{"compound": "HfZr₂TiS₈", "system": "two-dimensional structure", "method": "HSE06", "E_vac − E_CBM [eV]": 5.21}
{"compound": "BiSbSe₂Te", "space_group": "R3̄m", "system": "two-dimensional structure, number of layers: 1", "method": "PBE+D3(BJ)", "E_vac − E_CBM [eV]": 4.66}
{"compound": "Bi₃SbTe₄Se₂", "system": "two-dimensional structure", "method": "LDA", "E_vac − E_CBM [eV]": 4.77}
{"compound": "(010)-oriented Bi₃SbSeTe₅ surface", "space_group": "Cm", "system": "film thickness 6.5 Å", "method": "LDA", "remark": "doubtful: the cells may differ in a second way, such as a distortion that only some of them made, so their differences needn't come from the stated change", "E_vac − E_CBM [eV]": 4.58}
{"compound": "(100)-oriented YNbO₄ surface", "space_group": "P2₁", "system": "film thickness 10.2 Å", "method": "vdW-DF-C09", "E_vac − E_CBM [eV]": 4.05}
{"compound": "Ge4Si", "space_group": "C2/m", "system": "(100) surface, 5.7 Å film, hydrogen-capped", "method": "HSE06@PBE", "E_vac − E_CBM [eV]": 2.98}
{"compound": "YSbI6", "space_group": "R3", "system": "sheet, 2 layers", "method": "PBE+D3(BJ)", "E_vac − E_CBM [eV]": 3.52}
{"compound": "2H-SnS₂", "space_group": "P3̄m1", "system": "two-dimensional structure, number of layers: 1", "measured": "SnS2 (P-3m1): electron affinity = 4.16 eV (single crystal, 300 K, slight surface contamination, possible band bending, XPS and IPES)", "method": "PBE+D3(BJ)", "E_vac − E_CBM [eV]": 5.19}
{"compound": "Cs2TeI6", "space_group": "Fm-3m", "system": "(111) surface, 13.4 Å film", "method": "PBE", "E_vac − E_CBM [eV]": 4.22}
{"compound": "InCl", "space_group": "Cmcm", "system": "(100) surface, 8.6 Å film", "method": "HSE06@PBE", "E_vac − E_CBM [eV]": 3.19}
{"compound": "AlSe", "space_group": "C2/m", "system": "two-dimensional structure, number of layers: 1", "method": "PBEsol+D3(BJ)", "E_vac − E_CBM [eV]": 3.40}
{"compound": "(112̄0)-oriented GaAlP₂ surface", "space_group": "P3m1", "system": "film thickness 3.8 Å", "method": "HSE06+D3(BJ)", "E_vac − E_CBM [eV]": 3.54}
{"compound": "Al6C3SeS2", "system": "(10-10) film, about 10 Å thick ({11-20} on the underlying hexagonal axes), with Sc for the outermost Al", "method": "SCAN", "E_vac − E_CBM [eV]": 1.65}
{"compound": "diamond cubic Si", "space_group": "Fd-3m", "system": "(001) surface, 10.9 Å film, hydrogen-capped", "method": "r2SCAN", "E_vac − E_CBM [eV]": 3.78}
{"compound": "Hg₂Zn₃S₅", "system": "film, in (112̄0) orientation,, thickness ≈ 8 Å, indices referred to the ordered cell, Te substituted for the outermost S", "method": "PBE0@PBE", "E_vac − E_CBM [eV]": 3.40}
{"compound": "WMoSe₄", "space_group": "Pm", "system": "two-dimensional structure, 4 monolayers", "method": "r2SCAN+rVV10", "remark": "doubtful", "E_vac − E_CBM [eV]": 4.15}
{"compound": "(100)-oriented cotunnite-type CaH₂ surface", "system": "film thickness 5.9 Å", "method": "HSE06@PBE", "E_vac − E_CBM [eV]": 1.68}
{"compound": "Te5Se", "space_group": "C2", "system": "(100) surface, 17.5 Å film", "method": "PBE", "E_vac − E_CBM [eV]": 4.67}
{"compound": "SnSiO₄", "system": "film, in (100) orientation,, thickness ≈ 9 Å, indices referred to the ordered cell, S substituted for the outermost O", "method": "PBE", "E_vac − E_CBM [eV]": 6.13}
{"compound": "Al6Se5S", "system": "sheet", "method": "PBEsol", "E_vac − E_CBM [eV]": 3.97}
{"compound": "(112̄0)-oriented MgGeO₃ ilmenite surface", "system": "film thickness 4.9 Å", "method": "PBE", "E_vac − E_CBM [eV]": 4.01}
{"compound": "(001)-oriented perovskite LaScO₃ surface", "system": "film thickness 11.3 Å", "method": "PBE", "E_vac − E_CBM [eV]": 1.67}
{"compound": "CdAs", "space_group": "Pbca", "system": "(001) surface, 4.1 Å film", "method": "HSE06@PBE", "E_vac − E_CBM [eV]": 3.41}
{"compound": "(110)-oriented TiSnSe₄ surface", "space_group": "Imma", "system": "film thickness 10.4 Å", "method": "PBE", "E_vac − E_CBM [eV]": 5.20}